Relaxed structures from a DFT study of a Ge vacancy near the interface of SiO2 on Si0.5Ge0.5(001) strained to Si

They can include metastable forms and reference structures, such as a clean host or a free molecule. Learned potentials proposed many of the starting structures, and made any amorphous part.

A periodic cell (Ge43H6O69Si89, charge -1, net moment 1 μB), relaxed in r2SCAN:
207
Lattice="10.8886 0 0 0 10.8886 0 0.5626 0.159 30.5215" pbc="T T T"
O 2.83 8.194 0.154
O 8.398 2.637 0.309
Si 4.389 4.098 0.627
Si 1.7 7.078 0.62
Si 3.942 9.308 0.663
Si 1.332 1.249 0.768
Si 7.272 1.547 0.835
Si 7.526 7.375 0.76
Si 9.159 9.123 0.786
Si 9.42 3.786 0.913
Si 2.837 5.382 1.874
Si 8.247 5.512 2.048
Ge 0.133 8.205 2.01
Ge 5.613 8.161 1.971
Ge 5.73 2.858 2.121
Si 2.837 10.885 2.056
Ge 0.109 2.639 2.236
Si 8.259 10.804 2.183
Ge 4.232 1.421 3.412
Si 1.573 4.09 3.427
Ge 4.48 6.456 3.353
Si 1.549 9.488 3.446
Ge 9.671 6.786 3.478
Si 6.867 9.487 3.529
Ge 9.55 1.331 3.598
Si 6.736 4.469 3.559
Si 3.008 8.032 4.755
Si 3.002 2.878 4.86
Si 8.167 2.909 4.875
Ge 0.169 5.385 4.866
Si 8.173 8.045 4.889
Ge 0.139 10.796 4.946
Ge 5.535 10.88 4.89
Ge 6.681 6.42 6.09
Ge 1.602 1.396 6.202
Si 4.414 4.303 6.216
Ge 1.593 6.788 6.229
Si 4.189 9.454 6.233
Ge 6.952 1.402 6.265
Si 9.644 4.069 6.277
Si 9.564 9.426 6.252
Ge 0.17 2.717 7.649
Si 8.269 5.414 7.621
Ge 5.628 8.106 7.589
Ge 0.151 8.158 7.632
Si 2.857 10.829 7.619
Si 8.295 10.85 7.64
Ge 5.583 2.804 7.665
Si 2.914 5.409 7.654
Ge 4.186 1.354 9.005
Si 1.561 4.063 9.041
Ge 9.643 6.753 9.022
Si 1.514 9.516 9.041
Si 6.95 9.501 9.023
Ge 9.643 1.332 9.062
Si 7.016 4.071 9.083
Ge 4.207 6.819 9.078
Si 2.89 2.728 10.447
Ge 11.039 5.369 10.44
Si 8.311 8.161 10.395
Ge 5.562 10.866 10.423
Si 8.321 2.729 10.492
Ge 5.611 5.404 10.471
Si 2.854 8.206 10.467
Ge 11.031 10.83 10.478
Ge 1.541 6.761 11.845
Si 9.604 9.467 11.822
Ge 1.568 1.343 11.859
Ge 6.92 1.369 11.873
Si 4.23 4.057 11.867
Si 9.679 4.055 11.888
Ge 7.015 6.802 11.867
Si 4.177 9.571 11.859
Ge 10.966 8.101 13.214
Ge 5.595 8.236 13.199
Si 8.227 10.786 13.184
Ge 11.081 2.717 13.272
Si 2.918 5.397 13.257
Si 8.35 5.404 13.288
Si 2.874 10.88 13.331
Ge 5.569 2.774 13.37
Ge 9.612 1.236 14.509
Ge 4.274 6.84 14.624
Si 1.465 9.431 14.56
Si 1.603 4.063 14.663
Si 7.027 4.132 14.741
Si 6.92 9.523 14.682
Ge 4.18 1.386 14.833
Ge 9.648 6.766 14.767
Si 10.941 10.706 15.867
Si 8.379 2.646 15.972
Si 2.81 8.155 15.974
Ge 11.137 5.374 16.1
Ge 5.823 5.696 16.12
Si 8.271 8.22 16.093
Si 3.031 2.983 16.23
Ge 5.624 10.874 16.19
O 1.087 0.863 16.593
Si 10.086 3.595 17.251
Si 7.325 1.153 17.431
Si 4.244 4.59 17.365
Si 1.84 6.566 17.401
Si 3.986 9.585 17.371
Si 9.445 9.738 17.376
Si 0.81 1.989 17.724
O 2.305 2.639 17.724
Ge 6.951 7.164 17.786
O 3.081 5.623 17.924
O 8.423 10.916 17.93
H 3.073 10.532 18.072
H 9.663 3.981 18.61
O 6.825 1.995 18.743
O 5.031 3.965 18.651
O 1.126 7.193 18.729
O 10.009 8.949 18.709
Si 5.35 8.536 18.9
O 11.229 1.199 19.06
Si 6.339 3.393 19.398
O 7.565 4.464 19.446
O 9.612 6.401 19.489
Si 10.653 7.656 19.455
Si 8.026 6.02 19.668
O 5.952 9.83 19.746
O 4.772 7.513 20.062
Si 10.944 1.226 20.644
O 5.87 3.099 20.903
O 9.355 1.17 21.016
O 11.065 8.123 20.951
O 0.694 2.592 21.194
Si 5.66 10.395 21.24
O 4.668 0.779 21.304
O 7.761 6.322 21.261
O 0.723 10.765 21.264
O 3.282 2.962 21.541
Si 4.583 7.659 21.667
Si 4.741 2.333 21.758
O 1.61 4.961 21.916
Si 10.955 9.425 21.903
O 7.059 10.883 21.858
O 3.057 7.264 22.026
Si 8.614 0.243 22.134
Si 1.804 3.342 22.087
O 4.955 9.189 22.075
O 9.374 9.702 22.157
O 5.538 6.661 22.498
Si 7.038 6.103 22.7
Si 2.345 6.065 22.844
O 7.013 4.543 23.16
O 5.24 2.511 23.291
O 0.808 9.152 23.303
O 8.752 0.952 23.571
O 1.539 2.828 23.594
O 3.482 5.23 23.638
O 7.728 6.959 23.891
O 1.347 6.677 23.95
Si 6.229 3.491 24.125
H 1.971 3.255 24.341
Si 0.684 8.052 24.478
O 10.035 7.746 24.779
Si 8.121 1.203 25.03
O 7.234 2.558 24.977
O 5.354 4.353 25.18
Si 3.941 5.126 25.176
Si 8.602 7.21 25.232
O 7.224 10.8 25.468
O 4.089 6.595 25.816
O 1.389 8.597 25.805
O 2.761 4.249 25.866
O 9.364 1.437 26.033
O 8.748 5.802 26.033
O 7.978 8.354 26.203
O 5.467 8.847 26.261
H 2.85 10.578 26.38
Si 6.92 9.554 26.474
O 0.805 2.678 26.666
Si 4.577 7.66 26.94
Si 2.167 9.418 26.963
Si 10.202 2.231 27.16
Si 2.074 3.551 27.156
O 9.403 3.606 27.499
Si 9.015 5.186 27.511
O 3.274 8.38 27.578
O 3.183 2.59 27.825
O 5.351 4.13 27.91
O 5.445 6.813 28.021
O 6.983 10.161 27.979
O 1.107 9.939 28.069
O 5.436 1.415 28.227
O 1.651 4.708 28.187
O 10.248 6.03 28.173
O 10.396 1.189 28.387
O 7.65 5.352 28.353
Si 4.635 2.791 28.508
Si 6.061 5.427 28.609
Si 6.198 0.223 29.038
Si 0.602 5.53 29.104
Si 11.065 10.774 29.102
O 9.947 9.782 29.73
O 1.438 6.727 29.794
H 7.805 7.301 29.846
O 5.129 10.196 29.842
O 7.24 0.952 30.026
O 4.494 3.072 30.091
O 10.851 4.527 30.18
O 5.767 5.352 30.201
H 2.473 2.354 30.333
O 1.035 0.351 30.377

A periodic cell (Ge43H6O69Si89, charge -4), relaxed in r2SCAN:
207
Lattice="10.8886 0 0 0 10.8886 0 0.5626 0.159 30.5215" pbc="T T T"
O 2.842 8.16 0.1
O 8.386 2.642 0.282
Si 1.753 7.013 0.625
Si 4.33 4.155 0.665
Si 4.018 9.181 0.701
Si 1.364 1.193 0.787
Si 7.276 1.533 0.817
Si 7.472 7.394 0.801
Si 9.165 9.083 0.792
Si 9.451 3.761 0.883
Si 2.945 5.49 1.958
Si 8.3 5.505 1.996
Ge 0.186 8.19 1.989
Si 2.864 10.794 2.044
Ge 5.695 2.817 2.064
Ge 5.481 7.83 2.134
Ge 0.125 2.615 2.215
Si 8.242 10.778 2.156
Si 1.589 4.128 3.324
Ge 4.219 1.378 3.388
Ge 9.701 6.79 3.45
Si 6.794 9.443 3.412
Si 6.887 4.298 3.473
Si 1.616 9.413 3.478
Ge 9.59 1.255 3.556
Ge 5.234 5.835 4.596
Si 2.892 2.813 4.778
Si 8.247 2.821 4.827
Ge 0.203 5.39 4.834
Si 3.086 7.95 4.763
Si 8.268 8.198 4.792
Ge 0.18 10.775 4.921
Ge 5.53 10.838 4.86
Ge 1.548 1.409 6.2
Ge 6.929 1.401 6.218
Si 9.639 4.089 6.224
Si 4.212 4.211 6.151
Ge 1.571 6.835 6.225
Ge 6.888 6.806 6.165
Si 4.119 9.487 6.231
Si 9.591 9.489 6.252
Ge 5.547 2.83 7.588
Ge 11.019 2.757 7.643
Si 2.841 5.408 7.641
Si 8.258 5.438 7.568
Ge 5.58 8.233 7.641
Ge 11.004 8.179 7.639
Si 2.828 10.88 7.62
Si 8.27 10.882 7.62
Ge 4.176 1.396 8.994
Si 6.975 4.102 9.02
Ge 4.187 6.811 9.045
Ge 9.602 6.772 9.017
Si 1.498 9.539 9.031
Ge 9.618 1.353 9.054
Si 1.528 4.079 9.057
Si 6.95 9.564 9.054
Si 2.873 2.75 10.445
Si 8.285 2.771 10.448
Ge 11.011 5.392 10.443
Si 2.844 8.219 10.431
Si 8.287 8.185 10.396
Ge 5.545 10.911 10.432
Ge 5.6 5.418 10.457
Ge 11.014 10.842 10.475
Ge 1.525 6.791 11.823
Si 9.582 9.489 11.822
Si 4.149 9.592 11.828
Ge 1.552 1.36 11.851
Ge 6.903 1.424 11.871
Si 4.207 4.081 11.856
Si 9.637 4.079 11.869
Ge 6.989 6.822 11.864
Ge 11.053 2.748 13.242
Si 2.881 5.422 13.216
Ge 10.955 8.136 13.207
Ge 5.56 8.267 13.188
Si 8.204 10.811 13.165
Si 8.32 5.42 13.268
Si 2.853 10.884 13.307
Ge 5.548 2.817 13.372
Ge 9.598 1.244 14.495
Si 1.588 4.087 14.634
Ge 4.229 6.854 14.606
Si 1.46 9.453 14.559
Si 7.023 4.16 14.745
Ge 9.628 6.783 14.75
Si 6.906 9.546 14.669
Ge 4.15 1.401 14.822
Si 10.912 10.703 15.846
Si 8.369 2.662 15.95
Si 2.797 8.179 15.956
Ge 11.134 5.4 16.076
Ge 5.814 5.733 16.085
Si 8.266 8.253 16.063
Si 3.016 3.018 16.199
Ge 5.618 10.9 16.171
O 1.059 0.861 16.589
Si 10.073 3.618 17.217
Si 4.234 4.629 17.328
Si 7.324 1.166 17.409
Si 1.84 6.583 17.375
Si 3.99 9.594 17.352
Si 9.421 9.758 17.358
Si 0.793 2.009 17.69
O 2.288 2.658 17.696
Ge 6.97 7.161 17.756
O 3.078 5.651 17.939
O 8.412 10.936 17.957
H 3.096 10.514 18.116
O 5.022 3.992 18.624
H 9.663 3.992 18.587
O 6.816 2.01 18.732
O 1.119 7.208 18.712
O 9.984 8.962 18.708
Si 5.367 8.527 18.861
O 0.355 1.24 19.061
Si 6.324 3.411 19.366
Si 10.643 7.666 19.425
O 7.554 4.473 19.469
O 9.613 6.402 19.491
Si 8.019 6.036 19.653
O 5.961 9.818 19.74
O 4.78 7.515 20.044
Si 10.931 1.236 20.629
O 5.835 3.108 20.873
O 11.063 8.127 20.931
O 9.34 1.167 20.998
O 0.659 2.592 21.232
Si 5.659 10.384 21.22
O 4.664 0.768 21.292
O 7.786 6.324 21.269
O 0.708 10.773 21.255
O 3.257 2.931 21.544
Si 4.593 7.652 21.642
Si 4.731 2.325 21.735
O 1.611 4.956 21.908
Si 10.946 9.424 21.879
O 7.049 10.883 21.859
O 3.067 7.256 22.011
Si 8.607 0.24 22.117
Si 1.789 3.337 22.096
O 4.957 9.181 22.067
O 9.364 9.698 22.14
O 5.542 6.651 22.481
Si 7.044 6.096 22.689
Si 2.352 6.061 22.829
O 7.018 4.532 23.145
O 5.24 2.503 23.267
O 0.799 9.15 23.282
O 8.758 0.948 23.554
O 1.533 2.846 23.612
O 3.484 5.219 23.621
O 1.353 6.679 23.93
O 7.715 6.947 23.896
Si 6.23 3.479 24.106
H 1.975 3.271 24.356
Si 0.681 8.05 24.459
O 10.032 7.733 24.748
Si 8.127 1.188 25.019
O 7.231 2.539 24.953
O 5.356 4.343 25.155
Si 3.939 5.108 25.163
Si 8.604 7.197 25.23
O 7.231 10.779 25.439
O 2.763 4.213 25.832
O 4.077 6.581 25.79
O 1.387 8.599 25.78
O 9.372 1.428 26.012
O 8.761 5.79 26.021
O 7.99 8.35 26.191
O 5.475 8.818 26.228
H 2.851 10.563 26.365
Si 6.919 9.543 26.465
O 0.806 2.668 26.666
Si 4.581 7.638 26.923
Si 2.164 9.409 26.956
Si 10.203 2.215 27.16
Si 2.08 3.545 27.154
O 9.393 3.588 27.468
Si 9.022 5.172 27.511
O 3.276 8.366 27.543
O 3.189 2.589 27.814
O 5.368 4.098 27.891
O 5.45 6.78 27.98
O 1.096 9.931 28.04
O 6.971 10.162 27.951
O 1.668 4.74 28.131
O 10.258 6.011 28.151
O 5.401 1.381 28.254
O 7.648 5.34 28.325
O 10.386 1.159 28.367
Si 4.635 2.781 28.535
Si 6.06 5.4 28.611
Si 6.191 0.192 29.062
Si 0.618 5.524 29.1
Si 11.059 10.749 29.108
O 9.948 9.752 29.717
O 1.422 6.732 29.778
H 7.831 7.291 29.869
O 5.169 10.13 29.859
O 7.271 0.941 29.982
O 4.488 3.105 30.092
O 10.871 4.452 30.104
O 5.763 5.346 30.184
H 2.547 2.263 30.347
O 1.043 0.34 30.352

A periodic cell (Ge43H6O69Si89, charge -3, net moment 1 μB), relaxed in r2SCAN:
207
Lattice="10.8886 0 0 0 10.8886 0 0.5626 0.159 30.5215" pbc="T T T"
O 2.854 8.144 0.117
O 8.392 2.637 0.285
Si 1.756 6.996 0.621
Si 4.33 4.151 0.654
Si 4.029 9.158 0.716
Si 1.369 1.163 0.782
Si 7.283 1.529 0.812
Si 7.484 7.388 0.798
Si 9.172 9.082 0.787
Si 9.459 3.755 0.879
Si 2.945 5.478 1.963
Si 8.3 5.498 1.998
Ge 0.187 8.171 1.982
Si 2.88 10.779 2.049
Ge 5.694 2.814 2.054
Ge 0.138 2.605 2.203
Ge 5.518 7.827 2.155
Si 8.252 10.777 2.155
Si 1.589 4.115 3.323
Ge 4.225 1.377 3.387
Si 6.816 9.447 3.427
Ge 9.596 1.263 3.549
Si 6.849 4.324 3.46
Ge 9.701 6.785 3.451
Si 1.638 9.379 3.463
Ge 5.187 5.915 4.569
Si 2.897 2.812 4.777
Si 8.233 2.832 4.837
Ge 0.199 5.378 4.827
Si 3.091 7.934 4.83
Si 8.285 8.197 4.804
Ge 0.2 10.767 4.904
Ge 5.538 10.841 4.858
Si 4.204 4.24 6.133
Ge 1.563 1.397 6.196
Ge 6.932 1.398 6.222
Si 9.644 4.083 6.227
Ge 1.555 6.803 6.244
Ge 6.885 6.808 6.16
Si 4.15 9.493 6.249
Si 9.611 9.495 6.253
Ge 0.142 2.746 7.638
Ge 5.557 2.848 7.575
Si 8.262 5.428 7.574
Ge 11.017 8.182 7.644
Si 2.837 10.875 7.626
Si 8.284 10.888 7.625
Si 2.843 5.398 7.658
Ge 5.604 8.232 7.656
Ge 4.175 1.416 8.981
Si 6.974 4.104 9.029
Ge 4.188 6.818 9.047
Ge 9.607 6.779 9.014
Si 1.505 9.542 9.039
Ge 9.622 1.362 9.057
Si 1.523 4.074 9.062
Si 6.958 9.576 9.061
Ge 11.006 5.394 10.44
Si 2.847 8.223 10.441
Si 8.292 8.191 10.4
Ge 5.544 10.931 10.421
Si 2.872 2.756 10.45
Si 8.288 2.771 10.456
Ge 5.594 5.424 10.455
Ge 11.013 10.849 10.472
Ge 1.53 6.787 11.83
Si 9.589 9.492 11.826
Si 4.153 9.603 11.829
Ge 1.556 1.358 11.853
Ge 6.906 1.42 11.874
Si 4.21 4.085 11.86
Si 9.64 4.082 11.873
Ge 6.994 6.824 11.859
Ge 11.058 2.747 13.245
Si 2.895 5.419 13.232
Ge 10.959 8.133 13.206
Ge 5.569 8.273 13.178
Si 8.21 10.813 13.168
Si 8.324 5.425 13.273
Si 2.857 10.888 13.314
Ge 5.548 2.816 13.372
Ge 9.595 1.257 14.496
Si 1.588 4.085 14.638
Ge 4.243 6.871 14.605
Si 1.457 9.456 14.557
Si 7.015 4.165 14.742
Ge 9.626 6.79 14.749
Si 6.902 9.553 14.665
Ge 4.149 1.41 14.822
Si 10.915 10.715 15.844
Si 8.364 2.672 15.954
Si 2.795 8.186 15.96
Ge 11.126 5.397 16.073
Ge 5.803 5.727 16.094
Si 8.257 8.253 16.065
Si 3.01 3.015 16.205
Ge 5.609 10.903 16.169
O 1.06 0.873 16.582
Si 10.072 3.62 17.226
Si 4.222 4.624 17.337
Si 7.312 1.173 17.407
Si 1.828 6.588 17.374
Si 3.98 9.606 17.359
Si 9.421 9.764 17.355
Si 0.792 2.009 17.698
O 2.288 2.655 17.704
Ge 6.946 7.177 17.755
O 3.066 5.653 17.927
O 8.407 10.942 17.936
H 3.082 10.538 18.099
O 5.009 3.988 18.627
H 9.659 3.999 18.593
O 6.803 2.011 18.727
O 1.107 7.213 18.705
O 9.981 8.968 18.698
Si 5.351 8.542 18.873
O 11.225 1.228 19.052
Si 6.315 3.411 19.368
O 7.544 4.476 19.441
Si 10.633 7.672 19.424
O 9.597 6.413 19.474
Si 8.007 6.036 19.641
O 5.955 9.83 19.741
O 4.777 7.52 20.048
Si 10.928 1.234 20.627
O 5.838 3.114 20.876
O 11.051 8.129 20.927
O 9.338 1.17 21.002
O 0.666 2.594 21.208
O 7.76 6.328 21.247
Si 5.654 10.394 21.226
O 0.705 10.771 21.249
O 4.661 0.778 21.29
O 3.258 2.944 21.54
Si 4.587 7.659 21.648
Si 4.729 2.334 21.738
O 1.604 4.96 21.899
Si 10.942 9.425 21.88
O 7.047 10.887 21.86
O 3.061 7.259 22.008
Si 8.604 0.243 22.122
Si 1.786 3.341 22.085
O 4.948 9.19 22.066
O 9.361 9.7 22.14
O 5.539 6.663 22.488
Si 7.04 6.101 22.683
Si 2.347 6.061 22.825
O 7.014 4.537 23.138
O 5.238 2.51 23.269
O 0.798 9.148 23.279
O 8.755 0.947 23.56
O 1.521 2.844 23.597
O 3.481 5.217 23.613
O 1.351 6.677 23.929
O 7.732 6.947 23.881
Si 6.23 3.486 24.106
H 1.965 3.261 24.344
Si 0.685 8.05 24.459
O 10.038 7.735 24.759
Si 8.12 1.19 25.022
O 7.232 2.545 24.953
O 5.357 4.353 25.155
Si 3.935 5.108 25.155
Si 8.607 7.197 25.224
O 7.22 10.784 25.444
O 2.763 4.209 25.826
O 4.066 6.581 25.785
O 1.399 8.602 25.775
O 9.364 1.425 26.02
O 8.757 5.79 26.019
O 7.984 8.349 26.181
O 5.471 8.814 26.234
H 2.861 10.565 26.379
Si 6.915 9.54 26.461
O 0.806 2.659 26.66
Si 4.577 7.631 26.921
Si 2.17 9.406 26.957
Si 2.081 3.536 27.143
Si 10.203 2.212 27.159
O 9.4 3.588 27.473
Si 9.024 5.172 27.507
O 3.276 8.359 27.552
O 3.189 2.582 27.808
O 5.388 4.071 27.897
O 5.443 6.761 27.973
O 1.096 9.922 28.042
O 6.974 10.153 27.952
O 1.667 4.726 28.129
O 10.261 6.013 28.149
O 5.38 1.354 28.287
O 7.655 5.34 28.333
O 10.392 1.159 28.371
Si 4.63 2.768 28.537
Si 6.064 5.388 28.604
Si 6.2 0.173 29.069
Si 0.622 5.519 29.089
Si 11.058 10.741 29.102
O 9.944 9.744 29.715
O 1.438 6.719 29.774
H 7.811 7.297 29.871
O 5.212 10.091 29.891
O 7.278 0.935 29.984
O 4.463 3.111 30.091
O 10.871 4.463 30.11
O 5.762 5.343 30.182
H 2.563 2.222 30.34
O 1.034 0.315 30.362

A periodic cell (Ge43H6O69Si89, charge -2), relaxed in r2SCAN:
207
Lattice="10.8886 0 0 0 10.8886 0 0.5626 0.159 30.5215" pbc="T T T"
O 2.841 8.192 0.111
O 8.313 2.725 0.333
Si 1.691 7.098 0.586
Si 3.917 9.343 0.628
Si 4.418 4.106 0.68
Si 1.291 1.305 0.764
Si 7.53 7.362 0.837
Si 9.134 9.151 0.809
Si 7.203 1.641 0.915
Si 9.258 3.899 1.023
Si 2.816 5.401 1.844
Ge 5.588 8.218 1.94
Ge 0.131 8.209 1.982
Si 2.796 10.896 2.016
Ge 10.919 2.692 2.203
Si 8.243 10.863 2.176
Ge 5.743 3.005 2.303
Si 8.024 5.518 2.282
Ge 4.449 6.514 3.307
Ge 4.225 1.394 3.356
Si 1.562 4.075 3.391
Ge 9.688 6.774 3.449
Si 1.521 9.506 3.425
Si 6.88 9.514 3.504
Ge 9.498 1.398 3.618
Si 6.363 4.728 4.077
Si 2.992 8.052 4.693
Si 2.944 2.774 4.805
Ge 0.177 5.368 4.845
Si 8.306 8.152 4.836
Si 8.102 2.96 4.915
Ge 0.129 10.83 4.897
Ge 5.543 10.888 4.868
Si 4.496 4.123 5.981
Ge 6.931 6.529 5.969
Ge 1.597 1.348 6.19
Ge 1.643 6.75 6.178
Si 4.203 9.434 6.183
Ge 6.996 1.354 6.271
Si 9.682 4.024 6.268
Si 9.647 9.454 6.25
Si 3.039 5.329 7.486
Ge 5.658 8.053 7.486
Ge 0.21 2.691 7.638
Ge 5.58 2.745 7.618
Si 8.33 5.401 7.581
Ge 0.211 8.117 7.594
Si 2.883 10.789 7.588
Si 8.334 10.813 7.635
Ge 4.215 1.307 8.981
Ge 9.674 1.312 9.045
Si 1.653 4.045 8.956
Si 7.024 4.048 9.008
Ge 9.694 6.729 8.994
Ge 4.25 6.752 8.983
Si 6.98 9.436 8.968
Si 1.55 9.479 9.015
Si 2.925 2.696 10.407
Si 8.337 2.718 10.441
Ge 0.219 5.332 10.377
Ge 5.641 5.371 10.422
Si 2.903 8.15 10.401
Si 8.343 8.122 10.361
Ge 5.595 10.81 10.377
Ge 11.06 10.796 10.448
Ge 1.596 1.316 11.823
Ge 6.947 1.336 11.822
Si 4.26 4.027 11.827
Si 9.717 4.031 11.831
Ge 1.581 6.729 11.804
Ge 7.041 6.765 11.83
Si 9.627 9.438 11.789
Si 4.209 9.52 11.813
Ge 11.101 2.687 13.232
Si 2.947 5.364 13.223
Si 8.383 5.37 13.246
Ge 10.995 8.071 13.174
Ge 5.62 8.198 13.168
Si 8.252 10.76 13.151
Ge 5.595 2.739 13.329
Si 2.901 10.841 13.286
Ge 9.635 1.21 14.479
Si 1.485 9.406 14.528
Si 1.623 4.035 14.626
Ge 4.296 6.809 14.598
Si 6.939 9.494 14.649
Si 7.052 4.101 14.701
Ge 9.666 6.742 14.73
Ge 4.2 1.356 14.794
Si 10.955 10.675 15.84
Si 8.395 2.616 15.94
Si 2.823 8.124 15.945
Ge 11.157 5.349 16.062
Ge 5.845 5.66 16.094
Si 8.278 8.184 16.069
Si 3.046 2.952 16.196
Ge 5.645 10.848 16.159
O 1.089 0.821 16.601
Si 10.097 3.577 17.215
Si 4.259 4.558 17.334
Si 4 9.56 17.336
Si 9.453 9.705 17.343
Si 7.342 1.128 17.406
Si 1.852 6.536 17.378
Si 0.818 1.974 17.703
O 2.316 2.615 17.693
Ge 6.951 7.137 17.777
O 3.097 5.594 17.898
O 8.44 10.89 17.908
H 3.089 10.509 18.037
O 5.04 3.933 18.629
H 9.67 3.972 18.571
O 6.844 1.971 18.724
O 1.129 7.148 18.713
O 10.023 8.919 18.679
Si 5.338 8.509 18.883
O 11.237 1.221 19.062
Si 6.349 3.366 19.38
O 7.571 4.44 19.446
Si 10.659 7.63 19.436
O 9.609 6.383 19.499
Si 8.022 6 19.671
O 5.936 9.805 19.733
O 4.733 7.504 20.052
Si 10.942 1.225 20.641
O 5.872 3.073 20.886
O 11.068 8.116 20.929
O 9.351 1.168 21.008
O 0.695 2.576 21.227
Si 5.647 10.377 21.223
O 0.718 10.756 21.244
O 4.658 0.763 21.292
O 7.75 6.293 21.268
O 3.283 2.955 21.543
Si 4.741 2.317 21.748
Si 4.556 7.647 21.658
O 7.051 10.866 21.832
O 1.608 4.943 21.947
Si 10.947 9.417 21.881
O 3.037 7.249 22.046
Si 8.602 0.236 22.117
Si 1.811 3.327 22.11
O 4.938 9.176 22.064
O 9.366 9.696 22.132
O 5.511 6.645 22.481
Si 7.014 6.103 22.707
Si 2.32 6.061 22.879
O 6.971 4.554 23.197
O 5.239 2.491 23.28
O 0.794 9.152 23.285
O 8.721 0.946 23.554
O 1.565 2.804 23.619
O 3.435 5.24 23.714
O 1.288 6.679 23.946
O 7.691 6.987 23.886
Si 6.192 3.482 24.145
H 1.928 3.267 24.378
Si 0.648 8.067 24.472
O 9.992 7.793 24.768
Si 8.116 1.21 25.025
O 7.218 2.557 24.978
O 5.285 4.294 25.208
Si 3.918 5.148 25.25
Si 8.568 7.234 25.231
O 7.235 10.808 25.487
O 4.168 6.63 25.827
O 1.372 8.606 25.788
O 9.383 1.467 25.988
O 2.709 4.379 26.013
O 8.725 5.812 26
O 7.948 8.361 26.224
O 5.457 8.91 26.347
H 2.832 10.576 26.388
Si 6.927 9.591 26.528
O 0.81 2.683 26.678
Si 4.581 7.693 26.988
Si 2.136 9.421 26.964
Si 10.193 2.247 27.148
Si 2.043 3.565 27.254
O 9.387 3.621 27.473
Si 9.005 5.204 27.485
O 3.234 8.373 27.576
O 3.192 2.614 27.859
O 5.329 4.182 27.934
O 1.055 9.943 28.043
O 7.03 10.23 28.017
O 10.258 6.047 28.097
O 5.432 6.853 28.083
O 5.458 1.46 28.201
O 7.644 5.386 28.326
O 10.345 1.192 28.364
O 1.532 4.576 28.388
Si 4.651 2.823 28.537
Si 6.064 5.459 28.648
Si 6.191 0.281 29.063
Si 11.036 10.791 29.094
Si 11.405 5.577 29.165
O 1.426 6.775 29.742
O 9.933 9.804 29.745
O 5.092 10.229 29.793
H 7.87 7.23 29.919
O 7.151 1.036 30.105
O 4.558 3.068 30.126
O 5.806 5.353 30.236
O 1.054 0.411 30.31
O 10.607 4.804 30.314
H 2.474 2.43 30.373
